Simulation summary

isolated neutral Co–Xe diatomic system, lowest electronic state found, spin-unrestricted
functional: scalar-relativistic r2SCAN
net number of unpaired spins (0.3 Å apart): 1
net number of unpaired spins (0.35 Å apart): 1
net number of unpaired spins (0.4 Å apart): 1
net number of unpaired spins (0.45 Å apart): 1
net number of unpaired spins (0.5 Å apart): 1
net number of unpaired spins (0.6 Å apart): 1